We ran transition-state theory on r2SCAN+rVV10 (no better than guessing on published processes) on the initial uptake of (benzene)(1,3-cyclohexadiene)ruthenium with no inhibitor on bare Mo(110) versus amorphous SiO2 with 4.1 OH per nm² (precursor at 10 Pa) (remark: this method missed its lab check on sticking probabilities; first steps on ideal surfaces, not a film's selectivity; one patch of a glass that a learned potential made; the limits are for a further step that takes 1 s or no time; the slab has a lower form; this approach missed its lab check on selectivity; uptake on Mo(110) may be too high; uptake on SiO2 may be too low) and found that its lower limit of log10 r$_{uptake}$(Mo(110)) − log10 r$_{uptake}$(SiO$_{2}$) at 150 °C is 1.6, its lower limit of log10 r$_{uptake}$(Mo(110)) − log10 r$_{uptake}$(SiO$_{2}$) at 250 °C is 2.3, its lower limit of log10 r$_{uptake}$(Mo(110)) − log10 r$_{uptake}$(SiO$_{2}$) at 350 °C is 2.8, its upper limit of log10(R_Mo(110)/R_SiO$_{2}$) for uptake at 150 °C is 4.2, its upper limit of log10(R_Mo(110)/R_SiO$_{2}$) for uptake at 250 °C is 7.1 and its upper limit of log10(R_Mo(110)/R_SiO$_{2}$) for uptake at 350 °C is 9.0.